Simulation summary

the reaction Al(CH3CH(CH2)CH3)3Cl* + TiCl3* → Al(CH3CH(CH2)CH3)2Cl* + Ti(CH3CH(CH2)CH3)Cl3* on Al-terminated γ-TiAl(110) was studied in harmonic transition-state theory on r2SCAN+rVV10//rev-vdW-DF2 (remark: the same calculation in rev-vdW-DF2 missed its lab check on barriers; the slab's lower magnetic state isn't used), where its 300 °C reverse rate constant per site at unit coverages, log10(k/s⁻¹) equals 0.6.
Within harmonic transition-state theory on r2SCAN+rVV10//rev-vdW-DF2, hydrogen atom transfer from adsorbed AlH(N(CH3)3) to the Ni(111) surface leaving adsorbed Al(N(CH3)3) (remark: the same calculation in rev-vdW-DF2 missed its lab check on barriers) is found to have a 300 °C reverse rate constant per site at unit coverages, log10(k/s⁻¹) of 11.4.